Simulation summary

Within LAK ΔSCF on r2SCAN geometries, an O atom (bonded to 3 Hf at 2.05 to 2.11 Å; 2.5 Å from the defect's centre; 3.3 Å into the monoclinic HfO2(001) from the electrode's outer plane) at interstitial O (0.9 Å outside the electrode's outer plane) in a stack of metal-insulator-metal stack of monoclinic (001) HfO2 with (111) TiN electrodes (remark: atoms' shifts narrowly missed their lab check; one small model of the interface; the shift's zero is unsure by a few tenths of an eV) is found to have a ΔE_B(O 1s) with respect to the mean E_B 3 to 5.5 Å from the metal in monoclinic HfO2(001) without the defect of -0.17 eV.
An added O atom (bonded to 2 Zn at 1.98 to 2.01 Å and 2 In at 2.13 to 2.29 Å; 0.8 Å into the amorphous In3GaZn2O8 from the interface) at interstitial O (charge -2; 0.8 Å into the amorphous In3GaZn2O8 from the interface) in a stack of amorphous In3GaZn2O8 with an amorphous HfO2 overlayer was studied in HSE06 ΔSCF (remark: atoms' shifts narrowly missed their lab check; one small model of the interface; includes a wider rearrangement of the stack), where its O 1s chemical shift from the average binding energy in the bulk-like region of the amorphous In3GaZn2O8 in the absence of the defect equals -0.74 eV.
Within r2SCAN ΔSCF on HSE06 geometries, an O atom (bonded to 2 Si at 1.61 to 1.68 Å with an angle of 148°; 3.4 Å from the defect's centre; 0.5 Å into the amorphous SiO2 from the interface) at a Si dangling bond (backed by two Si and one Ge) (charge -1; 0.6 Å into the Si0.75Ge0.25 from the interface) in a stack of nitrided SiO2 on Si0.75Ge0.25(110) strained to Si (remark: atoms' shifts narrowly missed their lab check; one small model of the interface) is found to have an O 1s chemical shift from the average binding energy in the bulk-like region of the amorphous SiO2 in the absence of the defect of -1.24 eV.
Within LAK ΔSCF on r2SCAN geometries, an O atom (bonded to 1 Al at 1.84 Å and 3 W at 2.10 to 2.21 Å; 3.3 Å from the defect's centre; 1.3 Å outside the electrode's outer plane) at an O vacancy (1.4 Å outside the electrode's outer plane) in a stack of W(110)–amorphous Al2O3–W(110) junction with O added at an areal density of 6.2 nm⁻² (remark: atoms' shifts narrowly missed their lab check; one small model of the interface; the stack has a lower, rebuilt form; the shift's zero is unsure by a few tenths of an eV) is found to have an O 1s core-level shift relative to the mean binding energy 3 to 5.5 Å from the metal in defect-free amorphous Al2O3 of -0.74 eV.
An O atom (neighbours In at 2.05 Å (which has 5 O), Zn at 2.05 Å (4 O), Zn at 2.06 Å (4 O), In at 2.16 Å (5 O); 2.5 Å from the defect) at an O vacancy (charge +2; the missing O was bonded to 2 In and 2 Zn; nearest metals In at 2.3 Å, In at 2.5 Å, Zn at 2.5 Å, Zn at 2.7 Å and Zn at 2.8 Å) in amorphous multicomponent oxide with In, Ga and Zn cations in a mole ratio of 5:1:3 was studied in LAK ΔSCF on r2SCAN geometries (remark: not checked against measurements; a learned potential made the glass; includes a lasting rearrangement of the glass; without the cell's charged background, about 0.2 eV higher per unit of positive charge), where its O 1s core-level binding energy shift relative to the O average in the defect-free film equals 0.87 eV.
An O atom (bonded to 2 Si at 1.62 to 1.64 Å with an angle of 131°; 2.5 Å from the defect's centre; 2.9 Å into the amorphous SiO2 from the interface) at an O vacancy (charge 0; 2.7 Å into the amorphous SiO2 from the interface) in a stack of SiO2 on Si(001) under 1.5% biaxial compression was studied in HSE06 ΔSCF (remark: atoms' shifts narrowly missed their lab check; one small model of the interface), where its O 1s chemical shift from the average binding energy in the bulk-like region of the amorphous SiO2 in the absence of the defect equals -0.53 eV.
An O atom (bonded to H and Si, and to Ru of the surface; donating an H bond to O) of intact adsorbed SiMe3(OH) on Ru(0001) surface with a 1/4 ML p(2×2) oxygen adlayer in hcp hollow sites (θ = 0.99 nm⁻²) was studied in RPBE ΔSCF on r2SCAN+rVV10 geometries (remark: not checked against measurements), where its core-level O 1s binding-energy shift (relative to O bonded to H and Si in gaseous SiMe3(OH), after adding the adsorbate-free surface's work function) equals -0.70 eV.
An O atom (bonded to 2 Si at 1.61 to 1.75 Å with an angle of 127°; 2.6 Å from the defect's centre; 0.8 Å into the amorphous SiO2 from the interface at the Si face (0001) of 4H-SiC) at a C vacancy (charge -2; 1.3 Å into the 4H-SiC from the interface at the Si face (0001) of 4H-SiC) in a stack of SiO2/4H-SiC (polar faces) was studied in r2SCAN ΔSCF on HSE06 geometries (remark: atoms' shifts narrowly missed their lab check; one small model of the interface), where its O 1s chemical shift from the average binding energy in the bulk-like region of the amorphous SiO2 in the absence of the defect equals -2.83 eV.
An O atom (neighbours Ga at 1.84 Å (which has 4 O), Zn at 2.02 Å (4 O), In at 2.11 Å (5 O); 3.22 Å from the defect) at an O vacancy (charge +2; the missing O was bonded to 4 Zn; nearest metals Zn at 2.3 Å, Zn at 2.4 Å, Zn at 2.4 Å, Zn at 3.3 Å and Zn at 3.4 Å) in am-InGaZnO4 was studied in HSE06 ΔSCF on r2SCAN geometries (remark: not checked against measurements; a learned potential made the glass; without the cell's charged background, about 0.2 eV higher per unit of positive charge), where its O 1s core-level binding energy shift relative to the O average in the defect-free film equals -0.09 eV.
A surface O atom (bonded to 3 La, and to Al of the adsorbate; 0.3 Å below the adsorbate-free surface's top heavy atom; one of 2 alike) beside the adsorbed product of the step O-H* + O-AlMe(OiPr)* → (O)2Al(OiPr)* + CH4 (earlier: AlMe2(OiPr) monomer binds at O-H and loses Me as CH4) on hydroxyl-terminated hexagonal La2O3(0001) with a surface OH density of 10.0 nm⁻² (θ = 0.83 nm⁻²) was studied in HSE06 ΔSCF on r2SCAN+rVV10 geometries (remark: its lab check passed, but had no case like this; one of several forms of this termination; the surface is metastable, as it has a lower form; the substrate's O line converged slowly; the product may have lower forms; a little less sure, as it converged slowly), where its O 1s binding energy shift relative to the substrate peak equals 0.65 eV.
Within r2SCAN ΔSCF, an O atom (bonded to 3 Hf at 2.02 to 2.12 Å; 2.2 Å from the defect's centre; 3.8 Å into the monoclinic HfO2(010) from the electrode's outer plane) at an O vacancy (1.9 Å into the monoclinic HfO2(010) from the electrode's outer plane) in a stack of sandwich of m-phase HfO2(010) between tungsten (110) slabs (oxygen content raised by 5.6 atoms per nm²) (remark: atoms' shifts narrowly missed their lab check; one small model of the interface; the shift's zero is unsure by a few tenths of an eV) is found to have a ΔE_B(O 1s) with respect to the mean E_B 3 to 5.5 Å from the metal in monoclinic HfO2(010) without the defect of -0.36 eV.
An O atom (neighbours Ga at 1.88 Å (which has 5 O), Ga at 1.89 Å (5 O), Ga at 1.98 Å (4 O); 2.93 Å from the defect) at an O vacancy (charge 0; the missing O was bonded to 3 Ga; nearest metals Ga at 1.4 Å, Ga at 1.7 Å, Ga at 2.8 Å, Ga at 3.1 Å and Ga at 3.3 Å) in indium gallium oxide (amorphous, 1 In per 5 Ga) was studied in LAK ΔSCF on r2SCAN geometries (remark: not checked against measurements; a learned potential made the glass; includes a lasting rearrangement of the glass), where its O 1s core-level binding energy shift relative to the O average in the defect-free film equals -1.16 eV.
Within r2SCAN ΔSCF, Ca on Al's site next to interstitial H in α-Al2O3 in R-3c (charge 0, atom: O with 3 Al at 1.79 to 1.91 Å and 1 Ca at 2.07 Å, 2.1 Å from the defect) (remark: such values missed their lab check) is found to have an O 1s BE shift vs. pristine crystal of -0.75 eV, an O 1s BE shift due to initial-state effects, relative to the perfect lattice of -0.84 eV and a final-state term of the O 1s CLS (referenced to the defect-free bulk) of 0.09 eV.
An O atom (bonded to 3 Hf at 2.00 to 2.18 Å; 2.4 Å from the defect's centre; 4.1 Å into the amorphous HfO2 from the interface) at an O vacancy (charge +1; spin moment 1 μB; 3.2 Å into the amorphous HfO2 from the interface) in a stack of single-layer WS2 with an amorphous HfO2 overlayer was studied in HSE06 ΔSCF on HSE06+D3(BJ) geometries (remark: atoms' shifts narrowly missed their lab check; one small model of the interface; the mean of any spin-split line), where its O 1s chemical shift from the average binding energy in the bulk-like region of the amorphous HfO2 in the absence of the defect equals 0.39 eV.
An O atom (neighbours Ga at 1.83 Å (which has 4 O), Zn at 1.92 Å (4 O), Zn at 2.00 Å (3 O); 3.23 Å from the defect) at an O vacancy (charge 0; the missing O was bonded to 4 Zn; nearest metals Zn at 1.8 Å, Zn at 1.8 Å, Zn at 1.9 Å, Zn at 3.0 Å and Ga at 3.3 Å) in gallium zinc oxide (amorphous, 1 Ga per 1 Zn) was studied in LAK ΔSCF on r2SCAN geometries (remark: not checked against measurements; a learned potential made the glass), where its O 1s core-level binding energy shift relative to the O average in the defect-free film equals -0.72 eV.
Within HSE06 ΔSCF on r2SCAN+rVV10 geometries, an O atom (in a molecule with no bond to the surface; bonded to C and Pd; one of 4 alike) of intact adsorbed Pd(acac)2 on α-cristobalite SiO2(101) with 4.9 single silanols per nm² (coverage 0.61 per nm²) (remark: not checked against measurements) is found to have a core-level O 1s binding-energy shift (relative to O bonded to C and Pd in gaseous Pd(acac)2) of 0.76 eV.
An O atom (neighbours Ga at 1.80 Å (which has 4 O), Zn at 1.90 Å (4 O), Zn at 1.97 Å (5 O); 3.32 Å from the defect) at an O vacancy holding one H (charge +1; as H on metal; the missing O was bonded to 1 Ga and 3 Zn; nearest metals Zn at 1.6 Å, Ga at 2.3 Å, Zn at 2.5 Å, Ga at 3.0 Å and Zn at 3.2 Å) in amorphous In-Ga-Zn oxide (In:Ga:Zn = 1:3:6) was studied in HSE06 ΔSCF on r2SCAN geometries (remark: not checked against measurements; a learned potential made the glass; without the cell's charged background, about 0.2 eV higher per unit of positive charge), where its O 1s core-level binding energy shift relative to the O average in the defect-free film equals -0.08 eV.
Within HSE06 ΔSCF on r2SCAN geometries, an O atom (of a hydroxyl; neighbours Ga at 2.10 Å (which has 5 O), In at 2.18 Å (5 O), In at 2.32 Å (6 O); H at 0.976 Å; 0.98 Å from the defect) at interstitial H (charge -1; as a hydroxyl; nearest metals Ga at 2.5 Å, Ga at 2.6 Å, In at 2.6 Å, Ga at 2.8 Å and In at 2.8 Å) in indium gallium oxide (amorphous, 1 In per 2 Ga) (remark: a learned potential made the glass; metals trap two of the electrons, and in HSE06 such forms are almost never as stable as charge +1; includes a lasting rearrangement of the glass; without the cell's charged background, about 0.2 eV higher per unit of positive charge) is found to have an O 1s core-level binding energy shift relative to the O average in the defect-free film of 1.57 eV.
An O atom (bonded to 2 Al at 1.84 to 1.87 Å and 1 Ga at 1.85 Å; 3.0 Å from the defect's centre; 0.8 Å into the amorphous Al2O3 from the interface at the Ga face (0001) of Al0.25Ga0.75N) at a Ga dangling bond (backed by three N) with added OH (charge 0; 0.3 Å into the amorphous Al2O3 from the interface at the Ga face (0001) of Al0.25Ga0.75N) in a stack of (0001) Al0.25Ga0.75N capped with Al2O3 was studied in r2SCAN ΔSCF on HSE06 geometries (remark: atoms' shifts narrowly missed their lab check; one small model of the interface; the glass has partly ordered), where its O 1s core-level shift relative to the same atom in the defect-free structure equals -0.34 eV.
Within HSE06 ΔSCF on r2SCAN geometries, Sc at the Hf position paired with a H interstitial (Sc_{Hf}–H_{i}) in ordered Hf0.5Zr0.5O2 in No. 7 (polar orthorhombic phase, Hf and Zr in alternate (001) planes, charge 0, atom: O with 2 Zr at 2.11 to 2.25 Å, 1 Sc at 2.12 Å and 1 Hf at 2.18 Å, 2.1 Å from the defect) (remark: such values missed their lab check) is found to have a ΔE_B(O 1s) relative to the same site in the perfect lattice of -0.22 eV and an O 1s XPS chemical shift vs. the mean of all oxygen sites in the defect-free crystal of 0.03 eV.
Within HSE06 ΔSCF on r2SCAN+rVV10 geometries, an O atom (bonded to C, and to Zr of the surface; O-C 1.16 Å, O-surface Zr 2.49 Å; one of 2 alike) of intact adsorbed dicobalt hexacarbonyl tert-butylacetylene on pristine (-111) facet of m-ZrO2 (θ = 0.75 nm⁻²) (remark: not checked against measurements; at best metastable, as a reacted form is lower; less sure, as electrons probably drifted into a level that the hole pulls down) is found to have a core-level O 1s binding-energy shift (relative to O bonded to C in gaseous CCTBA) of -1.30 eV.
Within r2SCAN ΔSCF on r2SCAN+rVV10 geometries, an O atom (in HO2; bonded to O, and to Ti of the surface; accepting an H bond from O) of the adsorbed product of the step OH* + H2O2 → OOH* + H2O on anatase TiO2(001) hydroxylated to 4.7 terminal OH groups/nm² (θ = 0.78 nm⁻²) (remark: not checked against measurements; the real surface's full reconstruction is left out; the product may have lower forms; less sure, as electrons probably drifted into a level that the hole pulls down) is found to have an O 1s binding energy shift relative to the O atom bonded to H and O in gas-phase H2O2 of -2.90 eV and a final-state (core-hole screening) contribution to ΔE_B(O 1s), ref. O bonded to H and O in gaseous H2O2 of -3.33 eV.
Within HSE06 ΔSCF on r2SCAN+rVV10 geometries, an O atom (in C8H19HfO3; bonded to C and Hf) of the adsorbed product of the step O-Hf(OtBu)3* + H2O → O-Hf(OH)(OtBu)2* + tBuOH (earlier: Hf(OtBu)4 binds at O-H and loses OtBu as tBuOH) on HfO2(-111) (monoclinic, hydroxylated, 2.3 terminal OH nm⁻² + 2.3 bridging OH nm⁻²) (θ = 0.76 nm⁻²) (remark: not checked against measurements; the product may have lower forms) is found to have a core-level O 1s binding-energy shift (relative to O bonded to C and Hf in gaseous Hf(OtBu)4) of 0.06 eV.
An O atom (of a hydroxyl; neighbours Zn at 1.89 Å (which has 4 O), Zn at 1.89 Å (4 O); H at 0.992 Å; 0.99 Å from the defect) at interstitial H (charge +1; as a hydroxyl; nearest metals Zn at 2.3 Å, Ga at 2.4 Å, Zn at 2.5 Å, Ga at 2.7 Å and Ga at 3.2 Å) in gallium zinc oxide (amorphous, 2 Ga per 1 Zn) was studied in LAK ΔSCF on r2SCAN geometries (remark: a learned potential made the glass; includes a lasting rearrangement of the glass; without the cell's charged background, about 0.2 eV higher per unit of positive charge), where its O 1s core-level binding energy shift relative to the O average in the defect-free film equals 0.82 eV.
Na at the Cu position paired with a H interstitial (Na_{Cu}–H_{i}) in cuprite Cu2O (charge +1, atom: O with 1 H at 0.98 Å, 3 Cu at 1.90 to 1.96 Å and 1 Na at 2.32 Å, 1.0 Å from the defect) was studied in r2SCAN ΔSCF (remark: such values missed their lab check), where its O 1s BE shift vs. pristine crystal equals 2.36 eV, its O 1s BE shift due to initial-state effects, relative to the perfect lattice equals 1.70 eV and its final-state term of the O 1s CLS (referenced to the defect-free bulk) equals 0.66 eV.
An O atom (bonded to 1 Si at 1.64 Å, 1 Hf at 2.16 Å and 1 Zr at 2.20 Å; 3.1 Å from the defect's centre; 0.1 Å into the orthorhombic Hf0.5Zr0.5O2 from the interface) at an O vacancy with added 2 H (charge +2; at the interface) in a stack of (100)-oriented orthorhombic Hf0.5Zr0.5O2 on amorphous SiO2 was studied in HSE06 ΔSCF (remark: atoms' shifts narrowly missed their lab check; one small model of the interface; the alloy is an ordered stand-in), where its O 1s core-level shift relative to the same atom in the defect-free structure equals 0.73 eV.
An O atom (neighbours Zn at 1.93 Å (which has 4 O), Zn at 1.97 Å (4 O), Zn at 1.98 Å (4 O), Zn at 2.40 Å (4 O); 2.7 Å from the defect) at an O vacancy holding one H (charge +1; as H on metal; the missing O was bonded to 4 Zn; nearest metals Zn at 1.9 Å, Zn at 2.0 Å, Zn at 2.0 Å, Zn at 3.0 Å and Zn at 3.5 Å) in indium zinc oxide (amorphous, 1 In per 3 Zn) was studied in r2SCAN ΔSCF (remark: not checked against measurements; a learned potential made the glass; without the cell's charged background, about 0.2 eV higher per unit of positive charge), where its O 1s core-level binding energy shift relative to the O average in the defect-free film equals 0.15 eV.
Within r2SCAN ΔSCF, an O atom (neighbours Zn at 2.00 Å (which has 4 O), Zn at 2.08 Å (6 O), In at 2.11 Å (5 O), In at 2.16 Å (5 O); 2.46 Å from the defect) at an O vacancy (charge +2; the missing O was bonded to 2 In and 1 Zn; nearest metals In at 2.3 Å, Zn at 2.6 Å, Zn at 2.8 Å, In at 2.9 Å and Zn at 3.2 Å) in amorphous multicomponent oxide with In, Ga and Zn cations in a mole ratio of 2:1:2 (remark: not checked against measurements; a learned potential made the glass; without the cell's charged background, about 0.2 eV higher per unit of positive charge) is found to have an O 1s core-level binding energy shift relative to the O average in the defect-free film of 0.22 eV.
Re at the In position (Re_{In}) in cubic In2O3 (charge +4, on the In site with 6 O at 2.13 to 2.23 Å, atom: O with 1 Re at 1.83 Å and 3 In at 2.38 to 2.49 Å, 1.8 Å from the defect) was studied in r2SCAN ΔSCF (remark: such values missed their lab check), where its O 1s BE shift vs. pristine crystal equals 2.70 eV, its O 1s BE shift due to initial-state effects, relative to the perfect lattice equals 3.20 eV and its final-state term of the O 1s CLS (referenced to the defect-free bulk) equals -0.50 eV.
An O atom (of a hydroxyl; neighbours In at 2.20 Å (which has 6 O), In at 2.20 Å (7 O), In at 2.48 Å (6 O); H at 0.989 Å; 0.99 Å from the defect) at interstitial H (charge +1; as a hydroxyl; nearest metals In at 2.5 Å, In at 2.6 Å, Ga at 2.6 Å, In at 3.0 Å and In at 3.3 Å) in amorphous In-Ga oxide (In:Ga = 2:1) was studied in r2SCAN ΔSCF (remark: a learned potential made the glass; without the cell's charged background, about 0.2 eV higher per unit of positive charge), where its O 1s core-level binding energy shift relative to the O average in the defect-free film equals 1.31 eV.
Within r2SCAN ΔSCF, an O atom (neighbours Ga at 1.91 Å (which has 4 O), Ga at 1.93 Å (4 O), Ga at 2.00 Å (4 O); 2.1 Å from the defect) at an O vacancy (charge +2; the missing O was bonded to 3 Ga; nearest metals Ga at 1.9 Å, Ga at 2.8 Å, Ga at 2.9 Å, Ga at 3.1 Å and Ga at 3.6 Å) in amorphous Ga-Zn oxide (Ga:Zn = 5:1) (remark: not checked against measurements; a learned potential made the glass; includes a lasting rearrangement of the glass; without the cell's charged background, about 0.2 eV higher per unit of positive charge) is found to have an O 1s core-level binding energy shift relative to the O average in the defect-free film of 0.92 eV.
An O atom (neighbours Ga at 1.78 Å (which has 3 O), Ga at 1.88 Å (5 O), Zn at 1.93 Å (5 O); 2.77 Å from the defect) at an O vacancy holding one H (charge -1; as H on metal; the missing O was bonded to 3 Ga; nearest metals Ga at 1.6 Å, Ga at 1.7 Å, Ga at 2.1 Å, Ga at 3.4 Å and Ga at 3.5 Å) in amorphous multicomponent oxide with In, Ga and Zn cations in a mole ratio of 1:4:1 was studied in r2SCAN ΔSCF (remark: not checked against measurements; a learned potential made the glass; metals trap two of the electrons, and in HSE06 such forms are almost never as stable as charge +1; without the cell's charged background, about 0.2 eV higher per unit of positive charge), where its O 1s core-level binding energy shift relative to the O average in the defect-free film equals -0.79 eV.